At the DFT-r2SCAN level, the (1 0 3) surface plane of Ga3BAs4 [No. 121] (remark: may be polar) shows a specific surface energy of 1.0 J/m2.

According to r²SCAN+rVV10, the (100) surface of Bi3AsO6 [P-1] (against: water) has an IE (semilocal DFT) of 5.43 eV and a semilocal EA of 2.72 eV.

According to r²SCAN+rVV10, the (0001) surface plane of HfCl2 (hafnium dichloride) [No. 160] has a specific surface energy of 0.1 J/m2.

At the r²SCAN+rVV10 level, CaHg2Cd3F12 [Pmm2] shows an average volume per atom of 13 Å³ per atom.

According to DFT-r2SCAN, Be2GeSiN4 [No. 7] has a calculated band-gap energy of 5.1 eV.

According to r²SCAN+rVV10, NaSiSe2 [P-1] has a G-modulus of 14 GPa and a Young modulus of 34 GPa.

According to DFT-r2SCAN, Ta48ReSi15 [No. 1] has a G-modulus of 91 GPa and a Young modulus of 241 GPa.

According to DFT-r2SCAN, CoOsP [No. 62] has an average volume per atom of 13 Å³ per atom.

At the r²SCAN+rVV10 level, CaGeAs [No. 129] shows a mass density of 4.34 g/cm^3, an energy above the lowest-energy combination of other phases of 105 meV/atom, a cohesive energy Ec of 3.87 eV/atom and a DOS at the Fermi level of 0.26 per eV per atom.

At the r²SCAN+rVV10 level, the (100) surface of BaBi2O4 [C2/m] shows a specific surface energy of 0.2 J/m2.

At the r²SCANh level, Ba23HfN8F24 [No. 8] shows a heat of formation of -2.9 eV/atom.

At the DFT-r2SCAN level, the (2 1 1) surface plane of chalcopyrite BeSnAs2 [No. 122] shows a specific surface energy of 0.9 J/m2.

At the DFT-r2SCAN level, Rh2NbAl [No. 225] shows a largest atom-resolved magnetic moment of 0.39 Bohr magnetons, a μ_0M_s of 0.21 T, a spin polarization ratio at the Fermi energy (absolute value) of 18 % and an energy of the lowest non-ferromagnetic order relative to the ferromagnetic state of 5 meV per magnetic atom.

According to r²SCAN+U, Ca7Mn8SbTe8O48 [P1] has a calculated band-gap energy of 1.2 eV.

At the r²SCAN+rVV10 level, Tl2CdTiTe4 [No. 121] shows a heat of formation of -0.5 eV/atom.

At the r²SCAN+rVV10 level, Ge3SbTe5 [No. 156] shows an average volume per atom of 29 Å³ per atom.

At the DFT-HSE06 level, Cs3LaF6 [No. 206] shows a calculated band-gap energy of 7.2 eV.

At the DFT-r2SCAN level, Ir10Cu2Au16Be12Cd2Al3 [No. 8] shows a mass density of 15.10 g/cm^3, an energy above the lowest-energy combination of other phases of 17 meV/atom, a cohesive energy Ec of 4.69 eV/atom and a DOS at the Fermi level of 0.20 per eV per atom.

According to DFT-r2SCAN, Ti2Ge2N [P63/mmc] has an average volume per atom of 14 Å³ per atom.

According to DFT-HSE06, double perovskite calcium orthotellurate has a calculated band-gap energy of 5.6 eV.

According to DFT-r2SCAN, CsLaTaNbO7 [No. 7] has a mass density of 6.34 g/cm^3 and a cohesive energy Ec of 6.70 eV/atom.

According to DFT-r2SCAN, Ta2Co5Ni [No. 38] has a heat of formation of -0.1 eV/atom.

According to r²SCAN+U, Co8OsO4(SO4)7 [No. 1] has a bulk elastic modulus of 81 GPa.

At the the study of adsorption in HSE06+D4 (starting from r²SCAN's structures) level, the (2-1-14) surface plane of Ba21OSe6S8F12 [No. 162] (remark: at this coverage) shows a H adsorption energy (HSE06+D4) of 0.02 eV.